Computed values

Crystal & Symmetry & System & Theory & Remark & Enthalpy of formation [eV/atom] \\
\hline
ordered In$_{0.5}$Al$_{0.5}$Sb & No. 122 & - & PW91 & doubtful: it includes the strain energy of another functional's geometry & -0.2 \\
W$_{2}$MoNbTe$_{8}$ & No. 6 & - & LDA & doubtful: it includes the strain energy of another functional's geometry & -0.2 \\
SnPtTe4 & Imma & - & PBEsol & - & -0.2 \\
SnTaZrS$_{6}$ & - & 2D sheet & PBEsol & doubtful: it includes the strain energy of another functional's geometry & -1.0 \\
MnZrBa$_{2}$O$_{6}$ & No. 123 & - & PBEsol & not the ground state; doubtful: it includes the strain energy of another functional's geometry & -2.8 \\
NbFeSe$_{4}$ & No. 8 & - & MACE-MPA-0 (machine-learned potential) & doubtful: it includes the strain energy of another functional's geometry & -0.5 \\
ordered LiZnAs$_{0.75}$P$_{0.25}$ & No. 215 & - & LDA & - & -0.5 \\
ordered MgGe$_{0.5}$Si$_{0.5}$O$_{3}$ & No. 146 & - & PBE & - & -2.4 \\